First-principles data

According to HSE06, matlockite-type BaFCl (#129) has a calculated bandgap energy of 6.75 eV.

According to HSE06, the (110) surface of HfZr4Zn (P4/mmm) (4.4 Å film) has a calculated bandgap energy of 0.00 eV.